Simulation summary

compound, case, theory, remark, A_iso(²⁹Si) [MHz], axial component b of the ²⁹Si hyperfine tensor (A∥ = a + 2b) [MHz]
4H-silicon carbide, "Si-site Mo, 4H polytype, charge 0, spin 1, on the quasi-cubic site of Si, about C3v symmetry, nucleus: Si with 4 C at 1.86 to 1.89 Å, 3.12 Å from the atom with the most spin, mean of 9 alike", DD-PBE0 on HSE06 geometries, the isotropic part lacks core polarization, -24.5, -1.51
diamond cubic silicon, "substitutional Te paired with substitutional In, charge 0, spin 1/2, about C3v symmetry, nucleus: Si with 4 Si at 2.35 to 2.36 Å, 3.63 Å from the atom with the most spin, mean of 6 alike", r2SCAN on HSE06 geometries, the cell is far too small for this state; the isotropic part lacks core polarization, -11.1, -0.58